With RPBE ΔSCF on r2SCAN+rVV10 geometries, we obtain for a surface Ru atom (bonded to H and 9 Ru; 1.2 Å below the adsorbate-free surface's top heavy atom; one of 2 alike) beside intact adsorbed SiMe2(NMe2)2 on Ru(0001) surface with a 1/4 ML p(2×2) oxygen adlayer in hcp hollow sites (coverage 0.99 per nm²) (remark: its lab check passed, but had no case like this) a binding energy of the Ru 3d5/2 photoemission line (zero at the Fermi level, calibrated using one measured line) of 279.58 eV and a ruthenium 3d5/2 core-electron binding energy shift (ΔCEBE) from the same level in the substrate of -0.42 eV.